HSE run on Pb3InO [Pm-3m] finished: calculated VBM–CBM gap = 0.00 eV
HSE12s run on trigonal Mg2S3SeZn2 [P3m1], -1% strain applied along the [11-20] axis finished: calculated VBM–CBM gap = 3.04 eV
DD-r2SCANH run on CaTlSbBr2Cl4 [C2] finished: calculated VBM–CBM gap = 4.70 eV
HSE run on tetragonal In2N4SnZn [I-4], +2.25% shear deformation between [100] and [001] finished: calculated VBM–CBM gap = 0.81 eV
HSE run on Hf2MnRh [P4/mmm], -0.8% uniaxial strain along [110] finished: calculated VBM–CBM gap = 0.00 eV
r²SCAN run on orthorhombic Mg3Pd6Ti2Zr [Immm] finished: calculated VBM–CBM gap = 0.00 eV
HSE run on CoPtF6 [R-3] (remark: doubtful: two programs disagree under PBEsol) finished: calculated VBM–CBM gap = 3.70 eV
AM05 run on tetragonal AsBaRu [P4/nmm] (remark: doubtful: it relaxed to a cell whose proportions differ from the given one's by over 8%) finished: calculated VBM–CBM gap = 0.00 eV
CAM-B3LYP run on tetragonal AsMg2Na2Sb [P4mm], superlattice period 1 + 1 finished: calculated VBM–CBM gap = 3.97 eV
LDA run on monoclinic CdHgMgMnO4 [Cm] (remark: not the ground state) finished: calculated VBM–CBM gap = 0.00 eV
GGA-PBEsol run on monoclinic Hg2SnTe4Tl2 [C2/m] (remark: doubtful: the gap is so narrow that the bands may be crossed or inverted) finished: calculated VBM–CBM gap = 0.05 eV
HSE run on InGa2AlO6 [R-3], at 5 GPa finished: calculated VBM–CBM gap = 4.61 eV
DD-r2SCANH run on monoclinic AlInPSb [Cm] finished: calculated VBM–CBM gap = 1.43 eV
HSE run on HfZrCo2Cd [C2] finished: calculated VBM–CBM gap = 0.00 eV
HISS run on tetragonal LaNPdSi [P4/nmm] finished: calculated VBM–CBM gap = 0.00 eV
DD-r2SCANH run on triclinic I6PdSe2 [P-1], P = 4 GPa finished: calculated VBM–CBM gap = 0.75 eV